| crystal | space group | method | result |
|---|---|---|---|
| ScY2 | Cm, No. 8 | r2SCAN | nearest neighbours (Y–Sc) 3.40 Å; nearest neighbours (Sc–Sc) 3.44 Å; nearest neighbours (Y–Y) 3.47 Å |
| TiU2Rb2S6 | C2/m, No. 12 | r²SCAN+rVV10 | nearest neighbours (Ti–S) 2.54 Å; nearest neighbours (U–S) 2.73 Å; nearest neighbours (Rb–S) 3.29 Å |
| Sr8Al7 | P213 | r2SCAN | nearest neighbours (Al–Al) 2.67 Å; nearest neighbours (Sr–Al) 3.34 Å |
| Pd2Ni2GeSi | P4mm, No. 99 | r2SCAN | nearest neighbours (Ni–Si) 2.29 Å; nearest neighbours (Ni–Ge) 2.36 Å; nearest neighbours (Pd–Si) 2.37 Å; nearest neighbours (Pd–Ge) 2.46 Å |
| AuNiRb2Br6 | I4/mmm, No. 139 | r²SCAN+U+rVV10 | nearest neighbours (Ni–Br) 2.41 Å; nearest neighbours (Au–Br) 2.56 Å; nearest neighbours (Rb–Br) 3.68 Å |
| VNiB3 | Cmcm | r2SCAN | nearest neighbours (B–B) 1.72 Å; nearest neighbours (Ni–B) 2.09 Å; nearest neighbours (V–B) 2.27 Å |
| GaLa4PS2 | P2/m, No. 10 | r²SCAN+rVV10 | nearest neighbours (La–S) 2.97 Å; nearest neighbours (La–P) 2.99 Å; nearest neighbours (La–Ga) 3.03 Å |
| Ca4MgZn | P4/mmm | r2SCAN | nearest neighbours (Ca–Zn) 3.20 Å; nearest neighbours (Ca–Mg) 3.42 Å |